Calculated properties

r²SCAN run on Co_i in amorphous TiSi2O6, net charge +1, mean of per-cell minimum-energy sites (remark: a learned potential made the glass; charge or spin leaves the guest in some cells) finished: Co Bader charge = 1.17 e, total magnetization = 2 μ_B
RPBE on rescaled PBEsol geometries run on Co (Fm-3m, cubic), atomic oxygen adsorbed on the (111) surface, fcc-hollow adsorption of O midway between close-packed steps (type B, triangular microfacet), 3-fold coordinated by terrace Co, O–O spacing 7.3 Å in the step direction, unreconstructed vicinal (332) with 11.3 Å terraces (remark: not checked against measurements) finished: relative energy ΔE with respect to the most favorable terrace site = 0.07 eV
HISS run on monoclinic ZrO2 (P21/c, monoclinic), oxygen-site selenium (Se_O), 4-coordinate O site, mean O–Zr bond length 2.21 Å, spin-only moments 0 μB (charge +4) and 1 μB (charge +3), charge +3 in a higher-lying local minimum (remark: it has rearranged away from the named sites; one charge is never the lowest (negative U); the host also self-traps holes; such values missed their lab check) finished: full width at half maximum of the emission band at 0 K for hole capture at charge +3 = 0.63 eV
G0W0@ωB97X-D3(BJ)//ωB97X-D3(BJ) run on gaseous GaMe(hfac), name: (hexafluoroacetylacetonato)(methyl)gallium (remark: not checked against measurements) finished: binding energy of the occupied level numbered 1 from the HOMO, degenerate sets counted once = 7.3 eV, binding energy of the occupied level numbered 2 from the HOMO, degenerate sets counted once = 10.1 eV, binding energy of the occupied level numbered 3 from the HOMO, degenerate sets counted once = 10.7 eV, binding energy of the occupied level numbered 4 from the HOMO, degenerate sets counted once = 11.7 eV, binding energy of the occupied level numbered 5 from the HOMO, degenerate sets counted once = 12.7 eV, binding energy of the occupied level numbered 6 from the HOMO, degenerate sets counted once = 13.2 eV
LDA on r²SCAN+rVV10 geometries run on bulk rock salt (Fm-3m) ZnO (remark: not checked against measurements) finished: ΔE vs. bulk WZ (P63mc) = 216.6 meV per cation
HSE06 ΔSCF on r²SCAN+rVV10 geometries run on adsorbate-free Ge(100) with buckled Ge-Ge dimers in a p(2×2) arrangement, surface Ge atom (bonded to 3 Ge, and to Mg of the adsorbate; 0.2 Å below the adsorbate-free surface's top heavy atom; one of 2 alike) beside the adsorbed product of the step MgCp2 → Mg(C5H5)* + C5H5*, adsorbate coverage of 0.78 per nm² (remark: its lab check passed, but had no case like this; a 3p hole stands in for the 3d one; the product may have lower forms) finished: EB(Ge 3d5/2) (adsorbate-free surface E_vac = 0, calibrated to one experimental line) = 33.27 eV, EB(Ge 3d5/2) − EB(substrate Ge 3d5/2) = -0.55 eV
r²SCAN ΔSCF on r²SCAN+rVV10 geometries run on (-111) face of monoclinic-phase HfO2 hydroxylated to 2.3 terminal and 2.3 bridging OH nm⁻² with 2.3 coadsorbed H2O nm⁻², C atom (bonded to H and 2 C; one of 3 alike) of intact adsorbed pyridine, adsorbate coverage of 0.76 per nm² (remark: not checked against measurements) finished: C 1s core-level shift relative to C bonded to H and 2 C in gas-phase pyridine, averaged over 3 such atoms = -0.16 eV, initial-state part of the C 1s shift (relative to C bonded to H and 2 C in gaseous pyridine, a mean over 3 such atoms) = 0.94 eV, final-state (screening) part of the C 1s shift (relative to C bonded to H and 2 C in gaseous pyridine, a mean over 3 such atoms) = -1.10 eV
PBE0-D3(BJ)//ωB97X-D3(BJ) run on gas-phase dissociation CrO2(NEtMe)2 → CrO(NEtMe)2 + O (remark: not checked against measurements; the double hybrid and the other functionals disagree) finished: BDE(0 K) = 4.67 eV
rev-vdW-DF2 run on low-cristobalite SiO2(101) (single-silanol coverage: 4.9 nm⁻²), band of the rock of CH3 bonded to C (mixed with the C-C stretch of CH3 bonded to C; the 2nd highest in wavenumber of 3 such; 2 modes per cell) at the reacting site after the step O-HfCl3* + iPrOH → O-HfCl2(OiPr)* + HCl (earlier: HfCl4 binds at O-H and loses Cl as HCl), 1.6 nm² surface cell (remark: such values missed their lab check in r2SCAN+rVV10; the product may have lower forms) finished: intensity-weighted centroid of the harmonic frequencies = 900 cm⁻¹
HSE06 run on B1 MgO, sodium–vacancy complex (Na_Mg–V_Mg), charge -1, spin 1, about C2v symmetry, nucleus: Mg with 6 O at 2.04 to 2.15 Å, 2.15 Å from the atom with the most spin, mean of 4 alike (remark: the isotropic part lacks core polarization) finished: ²⁵Mg isotropic hyperfine coupling constant = 1.15 MHz, anisotropic ²⁵Mg hyperfine coupling constant b (A∥ = a + 2b) = -0.12 MHz
r²SCAN run on a-In–Ga–Zn–O with cation ratio In:Ga:Zn = 2:1:2, O atom (bonded to 2 In, 1 Ga and 1 Zn; to 1 In, 1 Ga and 1 Zn without the defect; 2.45 Å from the defect) at an O vacancy holding one H (charge -1; as H on metal; the missing O was bonded to 2 In and 1 Ga; nearest metals Ga at 1.6 Å, In at 1.6 Å, In at 2.8 Å, Ga at 3.2 Å and Zn at 3.5 Å) (remark: such values missed their lab check; a learned potential made the glass; it may ionize in a larger cell; metals trap two of the electrons, and in HSE06 such forms are almost never as stable as charge +1) finished: electric quadrupole coupling constant C_Q of the O-17 nucleus = 1.09 MHz, asymmetry parameter η of the electric field gradient tensor = 0.33
r²SCAN+rVV10//rev-vdW-DF2 run on Si2Cl6 adsorbed on Si-terminated C54-TiSi2(111) precovered with 13.2 F per nm², 1.36 nm² cell (remark: the same calculation in rev-vdW-DF2 missed its lab check on clean surfaces; the surface itself rearranges; the layer rearranges into a lower form than its reference; the layer has a lower arrangement that the search missed; the search may have missed a lower arrangement of the layer; may include a further rebuilding of the surface; the layer is metastable) finished: adsorption energy E_ads (negative = bound) = -0.47 eV, shift in adsorption energy vs. the clean surface (positive if weaker) = 0.03 eV
r²SCAN run on a-In-Ga-O (cation ratio In:Ga = 1:2), Ga atom (with a share of the trapped electrons; neighbours O at 1.89, 1.93 and 1.95 Å; nearest metal In at 2.71 Å; 1.59 Å from the defect) at an O vacancy (charge 0; the missing O was bonded to 1 In and 2 Ga; nearest metals Ga at 1.6 Å, In at 1.7 Å, Ga at 1.9 Å, Ga at 3.0 Å and Ga at 3.4 Å) (remark: a learned potential made the glass) finished: increase in s-electron count within the atomic sphere relative to the same atom without the defect = 0.10
r²SCAN on r²SCAN+rVV10 geometries run on (OH + H)/Si(100)-(2×1) (one pair per dimer, all OH on one side of the row), Si atom (in a molecule with no bond to the surface; bonded to N and 3 C; one of 2 alike) of intact adsorbed SiMe3(NHSiMe3), adsorbate coverage of 0.85 per nm² (remark: the surface is metastable, as it has a lower form) finished: ground-state Bader charge of Si = 2.86 e, Bader charge of Si with the core hole (hole charge included) = 2.09 e, ΔN_Bader of the adsorbate (core-hole state minus ground state, overestimates charge transfer) = 0.07, difference between the highest and lowest initial-state Si 2p3/2 shifts of like atoms = 0.07 eV
rev-vdW-DF2 run on adsorbed OH on Mo(321) with preadsorbed C6H6 at 1.2 per nm², supercell area of 1.67 nm² finished: net QTAIM charge on the adsorbate = -0.61 e, ΔWF on adsorption = -0.02 eV, top harmonic vibrational frequency of the adsorbed species = 3601 cm⁻¹
binary-encounter-Bethe (BEB) theory on G0W0 levels//ωB97X-D3(BJ) run on gaseous Mn(allyl), name: (allyl)manganese (remark: not checked against measurements) finished: total ionization cross section at an incident electron energy of 8 eV = 0.279 Å², total ionization cross section at an incident electron energy of 10 eV = 1.14 Å², total ionization cross section at an incident electron energy of 12 eV = 1.90 Å², total ionization cross section at an incident electron energy of 15 eV = 3.35 Å², total ionization cross section at an incident electron energy of 20 eV = 5.86 Å², total ionization cross section at an incident electron energy of 30 eV = 9.30 Å²
r²SCAN+rVV10//rev-vdW-DF2 run on Rh(acac)3* → Rh(acac)2* + acac* on O-precovered Rh(211) (5.6 O/nm²), 1.78 nm² cell, acac: acetylacetonate (remark: the same calculation in rev-vdW-DF2 missed its lab check on clean surfaces' barriers; DFT didn't follow the whole path; the slab's lower magnetic state isn't used) finished: energy barrier for the surface reaction from the adsorbed initial state = 1.11 eV
RPBE run on Au at the Cu(111)/TaN(0001) coincidence interface with N-terminated WC-type TaN, areal solute density 1/0.66 nm⁻², commensurate 4:3 surface cells, θ = 30°, ε(TaN) = -0.6%, -0.6% (remark: the same calculation in r2SCAN missed its lab check; an idealized interface, with no sites tried inside the TaN; the fracture surfaces are metastable) finished: solute-induced change in the work of separation per solute atom in the Rice-Wang model, solute on the TaN side after fracture (negative = embrittling) = -0.53 eV
HSE06 run on alpha-Al2O3 (R-3c), Mn on Al's site, charge -1, spin 5/2, about C3 symmetry, nucleus: Al with 6 O at 1.83 to 2.02 Å, 2.82 Å from the atom with the most spin, mean of 3 alike finished: ²⁷Al quadrupolar coupling constant = 1.98 MHz, ηQ = 0.48, N↑ − N↓ in the atom's Voronoi cell = 0.001 electrons, p contribution to the site's PAW-sphere spin magnetisation = -0.001 electrons
r²SCAN on r²SCAN+rVV10 geometries run on amorphous SiOₓ with x = 1.5 (modelled as Si44O66), one triplet O2 molecule, at one cell's bottleneck, in a ring of 7 Si and 5 O atoms, centred 2.14 Å from the nearest atom of the undisturbed glass, closest contact O to O 2.55 Å (remark: not checked against measurements; the glass is a bond-switching model; the search can miss sites where the gas takes an electron or reacts) finished: activation energy of permeability (peak of the lowest-barrier path across the glass, gas-phase reference) = 0.77 eV, activation energy for diffusion, from the most stable site to the top of the easiest path through the glass = 0.85 eV
r²SCAN run on a-In–Ga–Zn–O with cation ratio In:Ga:Zn = 1:3:6, Zn atom (bonded to 4 O at 1.89 to 2.10 Å) (the higher in coupling of 2 such), non-defective cell, melt-quench realization 8 (remark: such values missed their lab check; a learned potential made the glass) finished: ⁶⁷Zn C_Q = 31.8 MHz, asymmetry parameter η of the electric field gradient tensor = 0.72
CCSD(T)//ωB97X-D3(BJ) run on gas-phase dissociation SeH(NHtBu) → SeH + NHtBu (remark: not checked against measurements) finished: BDE(0 K) = 2.25 eV
rev-vdW-DF2 run on bond-breaking step Si(CH3)(CHCH2)* → SiCHCH2* + CH3* on η2-CuAl(001) (b < c < a) terminated in Al/Cu (remark: not checked against measurements) finished: ΔE_rxn (species adsorbed separately) = 0.28 eV
HSE06 run on Si2N2O (Cmc21, orthorhombic), aluminum–nitrogen complex (Al_Si–N_O), lowest-energy configuration for each charge state (remark: the supercell may bias an open shell's anisotropy; not checked against measurements) finished: change in defect formation energy at -1.5% volumetric strain under hydrostatic deformation, charge state 0 = 132 meV, change in defect formation energy at +1.5% volumetric strain under hydrostatic deformation, charge state 0 = -144 meV, ΔE_form (-2% biaxial strain, (001) plane, q = 0) = 264 meV, ΔE_form (+2% biaxial strain, (001) plane, q = 0) = -358 meV, ΔEf (q = 0) at -1% strain under uniaxial stress along [100] = 45 meV, ΔEf (q = 0) at +1% strain under uniaxial stress along [100] = -52 meV